First-principles data

GaN, Ge-for-N substitution, net magnetization 1 μB (q = +4), 2 μB (q = +3), metastable geometry for q = +4; HSE06 (remark: it has rearranged away from the named sites; one charge is never the lowest (negative U); the same atoms are lower as another defect; the spin is unsure; a lower electronic state was found; one vibration describes it poorly; such barriers missed their lab check, and real ones can be far lower); classical activation energy for hole capture at charge +3, from the CC diagram: 0.19 eV
diamond cubic Si [Fd-3m], Sn on Si's site next to a vacancy of Si, net spin 1 μB at charge +1 and 2 μB at charge 0; HISS (remark: it has rearranged away from the named sites; the spin is unsure; the carrier changes its orbital on the way; from an extrapolated curve; such barriers missed their lab check, and real ones can be far lower); classical activation energy for hole capture at charge 0, from the CC diagram: 0.24 eV
β-Si₃N₄, Os-for-Si substitution, total magnetic moment 0 μB for q = -2 and 1 μB for q = -3; DD-r²SCAN (remark: one charge is never the lowest (negative U); the spin is unsure; from an extrapolated curve; such barriers missed their lab check, and real ones can be far lower); classical barrier to electron trapping by the defect in charge state -2, from configuration-coordinate curves: 0.96 eV
InGaZnO4 [P2/m], vacancy of Zn, with its cations ordered, net spin 1 μB at charge +1 and 0 μB at charge 0; HSE06 (remark: one charge is never the lowest (negative U); the carrier changes its orbital on the way; from an extrapolated curve; such barriers missed their lab check, and real ones can be far lower); classical activation energy for hole capture at charge 0, from the CC diagram: 0.00 eV
baddeleyite-type HfO₂, Re-for-Hf substitution, net magnetization 1 μB (q = -2), 0 μB (q = -3), metastable geometry for q = -2; r2SCAN (remark: one charge is never the lowest (negative U); such barriers missed their lab check, and real ones can be far lower); classical barrier to electron trapping by the defect in charge state -2, from configuration-coordinate curves: 0.01 eV; Marcus barrier for conduction-band electron capture by the -2 charge state: 0.01 eV
baddeleyite (ZrO₂), Te-for-O substitution, 3-coordinate O site, mean O–Zr bond length 2.09 Å, spin-only moments 1 μB (charge +1) and 0 μB (charge 0); DD-r²SCAN (remark: it has rearranged away from the named sites; one charge is never the lowest (negative U); the host also self-traps holes; from an extrapolated curve; such barriers missed their lab check, and real ones can be far lower); classical activation energy for hole capture at charge 0, from the CC diagram: 1.70 eV
4H-SiC [P6₃mc], Si self-interstitial, total magnetic moment 1 μB for q = +1 and 0 μB for q = 0; DD-r²SCAN (remark: a lower state was found; one charge is never the lowest (negative U); such barriers missed their lab check, and real ones can be far lower); classical barrier to electron trapping by the defect in charge state +1, from configuration-coordinate curves: 0.96 eV; Marcus barrier for conduction-band electron capture by the +1 charge state: 0.67 eV; Marcus activation energy for hole capture by the defect in charge state 0: 1.43 eV
α-quartz SiO₂ [P3₂21], complex formed by a Mg-for-Si substitution and interstitial H, net magnetization 0 μB (q = +1), 1 μB (q = 0), metastable geometry for q = +1; HISS (remark: it has rearranged away from the named sites; a lower electronic state was found; one vibration describes it poorly; from an extrapolated curve; such barriers missed their lab check, and real ones can be far lower); classical barrier to electron trapping by the defect in charge state +1, from configuration-coordinate curves: 0.14 eV
β-Ga₂O₃, As-for-O substitution, 4-coordinate O site, mean O–Ga bond length 2.01 Å, spin-only moments 1 μB (charge +4) and 0 μB (charge +3); r2SCAN (remark: it has rearranged away from the named sites; one charge is never the lowest (negative U); an unsure charge correction; one vibration describes it poorly; the host also self-traps holes; such barriers missed their lab check, and real ones can be far lower); classical activation energy for hole capture at charge +3, from the CC diagram: 0.07 eV; Marcus activation energy for hole capture by the defect in charge state +3: 0.03 eV
bixbyite In2O3 [Ia-3], P on O's site, net spin 1 μB at charge +4 and 0 μB at charge +3; HISS (remark: it has rearranged away from the named sites; one charge is never the lowest (negative U); one vibration describes it poorly; the host also self-traps holes; such barriers missed their lab check, and real ones can be far lower); classical activation energy for hole capture at charge +3, from the CC diagram: 0.21 eV; Marcus activation energy for hole capture by the defect in charge state +3: 0.14 eV
GaAs, As-site vacancy, total magnetic moment 0 μB for q = +1 and 1 μB for q = 0; DD-r²SCAN (remark: one charge is never the lowest (negative U); such barriers missed their lab check, and real ones can be far lower); classical barrier to electron trapping by the defect in charge state +1, from configuration-coordinate curves: 0.00 eV; Marcus barrier for conduction-band electron capture by the +1 charge state: 0.00 eV; classical activation energy for hole capture at charge 0, from the CC diagram: 0.54 eV; Marcus activation energy for hole capture by the defect in charge state 0: 0.11 eV